DFT results

Task: estimate the one-shot HSE06 on r2SCAN+rVV10 orbitals and geometries result for a free-standing (101) film of 6 cation layers cut from rutile (P42/mnm) GeO2 (bare) (remark: not checked against measurements; the k-mesh can miss a band edge).
Answer: electron affinity measured from the bulk EC to the mean of the two surface vacuum levels 4.97 eV

Task: estimate the HSE06 on r2SCAN+rVV10 geometries result for a Pca2_1 HfO2 (011) slab in vacuum (4 cation layers) (polar c axis, bare surfaces) (remark: not checked against measurements; it may have no barrier to the lower form; only metastable; the k-mesh can miss a band edge).
Answer: EA (bulk band edge, positive polar face) 0.81 eV and Eea relative to the bulk conduction-band edge (negatively polarised face) 1.53 eV

Task: estimate the r2SCAN+rVV10 result for a free-standing (111) film of 5 cation layers cut from monoclinic (P21/c) ZrO2 (at +1.5% biaxial strain, bare) (remark: not checked against measurements; the k-mesh can miss a band edge).
Answer: electron affinity measured from the bulk EC to the mean of the two surface vacuum levels 3.01 eV

Q: What does r2SCAN+rVV10 give for a free-standing rutile (P42/mnm) SnO2(101) slab with 6 cation layers (per face and per 27 Å² cell: 1 O exchanged, each for 2 F) (remark: not checked against measurements; the k-mesh can miss a band edge)?
A: The electron affinity measured from the bulk EC to the mean of the two surface vacuum levels is 7.33 eV.